Calculated properties

Formula; System; Functional; Calculated band gap (at the transition state) [eV]
Pca2₁ ZrO₂ with Ba on 6.25% and Nb on 12.5% of the cation sites; zero stress, single Zr₂₆Nb₄Ba₂O₆₄ SQS, lowest-energy unconstrained switching path found, 32 f.u. reversed; HSE06 on r2SCAN+rVV10 geometries; 4.02